Calculations on Zn-for-Ti substitution in amorphous TiSi (mean over sites) with PBEsol on r2SCAN geometries (remark: not checked against measurements; a learned potential made the glass; some hops differ from the host atom's; only 1 site gave a value; sites were chosen for an easy hop of the host's atom) yield a binding energy to a neighbouring Ti vacancy (positive if they attract) of -0.30 eV and an activation energy of the vacancy hop relative to Ti's own (barrier difference less binding) of -0.32 eV.